We ran HSE06 on r²SCAN geometries on magnesium-doped AlSb (F-43m) with a dopant concentration of 5.4×10²⁰ atoms/cm³ (3.12% of the aluminum replaced) (periodically repeated neutral impurity, at the pure host's r2SCAN+rVV10 lattice constants, SOC not included) (remark: not checked against measurements) and found that its dopant scattering strength for holes 0.21 eV from the band edge at scattering vector 0.51 Å⁻¹, as rms matrix element times cell volume is 66 eV Å³.